{"formula": "monoclinic Ca4La3YIr4Zn4", "sg": "C2", "xc": "r²SCAN+SOC", "remark": "doubtful: it includes the strain energy of another functional's geometry", "energy of mixing from CaLaIrZn and CaYIrZn in the Amm2 structure [meV/atom]": 1.130}
{"formula": "Ca2LaYIr2Zn2", "sg": "C2", "xc": "HSEsol+SOC", "remark": "doubtful: it includes the strain energy of another functional's geometry", "energy of mixing from CaLaIrZn and CaYIrZn in the Amm2 structure [meV/atom]": 0.541}